Compound	Space group	System	Method	Remark	Result
FS$_2$SnSr	P4/nmm, No. 129	-	r2SCAN+SOC	-	density of states within about 0.2 eV of the Fermi level 0.173 states/eV per atom
Cr$_3$Rh$_4$ (100)	I4/mmm, No. 139	5.3 Å thick film	DFT (LDA)	doubtful: the cells may differ in a second way, such as a distortion that only some of them made, so their differences needn't come from the stated change	work function 4.83 eV
Mg9Si5	P63/m	-	r2SCAN+SOC	doubtful: it includes the strain energy of another functional's geometry	formation energy -0.13 eV per atom
Al$_3$Cu$_2$Sc	P6/mmm, No. 191	-	DFT (r2SCAN)	-	lattice constant a 5.203 Å; lattice constant c 3.987 Å; density 4.494 g/cm³; mean distance to the nearest neighbour 2.581 Å; mean distance from Cu to its 6 nearest neighbours 2.496 Å
Mo$_3$S$_5$Te	-	neutral vacancy on the molybdenum sublattice (VMo) (next to 6 S) in a sheet, 27-atom supercell, elemental reference states	MS0	doubtful: it includes the strain energy of another functional's geometry	formation energy 7.08 eV
TiNbC	R3m	(11-20) surface, 6.2 Å film	DFT (PBEsol)	-	surface energy 3.29 J/m²
Re$_4$Ta$_2$W	C2/m, No. 12	-	vdW-DF-cx	-	density of states within about 0.4 eV of the Fermi level 0.675 states/eV per atom
Mo$_3$NbV (001)	Cmcm, No. 63	6.6 Å thick film	r2SCAN+D3(BJ)-ATM	-	surface energy 3.20 J/m²
Ta2W2S3Se5	P3m1	neutral Se-on-S antisite (site 2 of 3), 36-atom cell	rVV10	-	density of states within about 0.4 eV of the Fermi level 0.359 states/eV per atom
Fe$_2$NiPt (100)	I4/mmm, No. 139	5.5 Å thick film	hybrid DFT (HSE06)	-	magnetic moment 2.00 μB per atom
Zr2Ti3VC6	P4/mmm	Ta substituting for Zr, 1 in 8	r2SCAN+SOC	doubtful: it includes the strain energy of another functional's geometry	substitution energy -0.42 eV
GeI$_6$Mn$_2$	P$\bar{3}$1m, No. 162	-	LDA+U	not the ground state	calculated band gap 2.23 eV